DFT results

B2GP-PLYP-D3(BJ)//ωB97X-D3(BJ) gives the gas-phase dissociative electron attachment e⁻ + Rh(O)H → RhO⁻ + H (remark: not checked against measurements) a thermochemical threshold energy at 0 K of 1.03 eV. B2GP-PLYP-D3(BJ)//ωB97X-D3(BJ) predicts that the gas-phase dissociative electron attachment e⁻ + Sn(allyl)Me3 → SnMe3⁻ + allyl (remark: not checked against measurements) has a thermochemical threshold energy at 0 K of 0.80 eV.